formula  symmetry  case  theory  remark  lowest zone-centre optic mode frequency (negative when imaginary) [1/cm]
BaLaFeAsO6  Cm  -  SevenNet-0 (machine-learned potential)  -  -34.41
NbMo  Pm-3m  -3% uniaxial deformation along [110]  DFT-r2SCAN  -  253.0
UCoSb  F-43m  -  BEEF-vdW  doubtful  136.2
Ni3GeS4  Pmm2  -  DFT-PBEsol  -  67.32
Au2InAlSSe3  P1  -  PET-OMAD-S (machine-learned potential)  -  44.19
YTaO4  P-4m2  at 7.5 GPa  SevenNet-0 (machine-learned potential)  -  -78.60
U2CoPtGe  Pmc21  -  PET-OMat-S (machine-learned potential)  -  55.89
V5AlC2  P-6m2  -  PET-OMAD-S (machine-learned potential)  -  -75.96